{"formula": "a-SiO2 slab with 4.1 surface OH per nm²", "case": "reaction [C4H9O3P]H* + Ru(EtCp)2 → [C4H9O3P]Ru(EtCp)* + EtCpH (Ru(EtCp)2 = bis(ethylcyclopentadienyl)ruthenium) at a full inhibitor layer of butylphosphonic acid (bound by BuPO3H2 + OH* → PC4H10O3* + H2O; 3.4 per nm²), 10 Pa gas pressure, 1.45 nm² cell", "xc": "transition-state theory on HSE06-D3(BJ)//r²SCAN+rVV10", "remark": "not checked against measurements; an upper limit; assumes that the by-product leaves freely; from a constrained structure, not a true saddle; one patch of a glass that a learned potential made; the final products' energy is unknown; the slab has a lower form; with estimated vibrations", "log10 of the net rate per site in s⁻¹, ignoring competing reactions (150 °C)": -33.6, "log10 of the net rate per site in s⁻¹, ignoring competing reactions (250 °C)": -27.8, "log10 of the net rate per site in s⁻¹, ignoring competing reactions (350 °C)": -23.8}
{"formula": "amorphous InGaZnO4 of low density (5.24 g/cm³)", "case": "O atom (bonded to 1 In and 2 Ga at 1.83 to 2.17 Å), defect-free, quenched sample 7", "xc": "LAK on r²SCAN geometries", "remark": "such values missed their lab check; a learned potential made the glass; the sign means little, as η is near 1", "quadrupole coupling C_Q of ¹⁷O [MHz]": -4.51}
{"formula": "GaMe3 adsorbed on hydroxylated monoclinic HfO2(001), with 7.6 bridging OH per nm²", "case": "molecular adsorption, coverage 0.95 nm⁻²", "xc": "rev-vdW-DF2//r²SCAN+rVV10", "remark": "not checked against measurements", "adsorption energy (negative if bound) [eV]": -0.87}